Calculated properties

Crystal & Symmetry & Method & Surface energy per unit area [J/m²] \\
\hline
Fe2Co3Al(100) surface & Cmmm, #65 & r2SCAN & 2.60 \\